Q: What does one-shot HSE06 on r²SCAN+rVV10 orbitals and geometries give for a vacuum-separated ZrO$_2$ (110) slab containing 6 cation planes and constructed from the tetragonal structure (space group P42/nmc) (indexed with a = 3.6 Å, b = 3.6 Å, c = 5.2 Å, coverage of 2 H$_2$O per 26 Å² on each surface) (remark: not checked against measurements; sensitive to the arrangement of H)?
A: The change in ionisation energy from the bare film (from the bulk band edge, mean of both faces) is -2.01 eV.